Simulation summary

Formula & Case & Functional & Remark & Result \\
\hline
Fe on In's site with added H near the interface of amorphous HfO2 on amorphous In2O3 & 3.0 Å into the amorphous In2O3 from interface 1 & DFT-HSE06 & one site in one model & total spin magnetization in charge state +3 5 Bohr magnetons; maximum Hirshfeld spin moment on a single atom (Fe), charge state +3 4.18 Bohr magnetons \\
substitutional Ga on the Si site near the interface of SiO₂ on the polar faces of GaN & 1.3 Å deep in a-SiO₂ on N-face GaN (000-1), interface 2, 1 N + 3 O neighbours & DFT-HSE06 & one site in one model & total spin magnetization in charge state -1 0.00 Bohr magnetons; length of the shortest bond formed by the Ga atom, with O, charge state -1 1.755 Å; q_IAO(Ga), charge state -1 1.12 e \\